Simulation summary

1. NiAl (Pm-3m), slip by 1/2[1-11] on (110), under 2% tensile biaxial strain in the plane: LDA on r²SCAN geometries (remark: not checked against measurements; the energy rises all the way to the end) unstable stacking fault energy (also relaxed sideways) 854 mJ/m²
2. unimolecular decomposition of RuH2(CO)3(g) to RuH(CO)3(g) and H(g): ωB97M-V//ωB97X-D3(BJ) (remark: not checked against measurements) bond dissociation energy at 0 K 2.88 eV
3. amorphous indium-zinc oxide (1:1 In:Zn), Zn atom (bonded to 5 O; to 4 O without the defect; 2.14 Å from the defect) at interstitial H (charge -1; as a hydroxyl; nearest metals Zn at 2.2 Å, Zn at 2.4 Å, In at 2.6 Å, In at 2.6 Å and In at 2.7 Å): LAK on r²SCAN geometries (remark: such values missed their lab check; a learned potential made the glass; metals trap two of the electrons, and in HSE06 such forms are almost never as stable as charge +1; includes a lasting rearrangement of the glass) quadrupole coupling C_Q of ⁶⁷Zn 15.4 MHz
4. otherwise H-covered Si(110), band of the scissor of SiH2 bonded to C and Si (one mode per cell) at the reacting site after the step SiH3CH3(g) → SiH2CH3* + H* (at two bonded surface atoms (bare Si and bare Si)), 1.3 nm² cell: GGA-PBEsol (remark: the product may have lower forms) harmonic wavenumber 878 cm-1